Computed values

| compound | system | theory | remark | oxygen-17 quadrupolar coupling C_Q [MHz] | η (EFG) |
|---|---|---|---|---|---|
| non-crystalline InGaZnO4 formed by cooling at 3 kelvin per picosecond | O atom (of a hydroxyl; neighbours Ga at 1.93 Å (which has 4 O), In at 2.25 Å (5 O), Zn at 2.27 Å (4 O); H at 1.018 Å; 1.02 Å from the defect) at interstitial H (charge -1; as a hydroxyl; nearest metals Zn at 2.4 Å, Ga at 2.5 Å, In at 2.6 Å, In at 2.7 Å and Zn at 3.0 Å) | HSE06 on r2SCAN geometries | such values missed their lab check; a learned potential made the glass; it may ionize in a larger cell; metals trap two of the electrons, and in HSE06 such forms are almost never as stable as charge +1; includes a lasting rearrangement of the glass | -4.39 | 0.45 |